Simulation summary

At the PET-OMat-S (machine-learned potential) level, ZnMgTe2O8 [P2, No. 3] shows a V/N of 12 Å^3/atom.